Computed values

tetragonal HoOCl (P4/ncc), orbitals: Cl Ho O by r2SCAN+rVV10 → Cl s-orbital character of the CBM in the freestanding monolayer 4 %, Cl p-orbital character of the CBM in the freestanding monolayer 1 %, Ho s-orbital character of the CBM in the freestanding monolayer 55 %, Ho-d weight at the CBM (freestanding layer) 34 %, O s-orbital character of the CBM in the freestanding monolayer 0.00 %, O p-orbital character of the CBM in the freestanding monolayer 1 %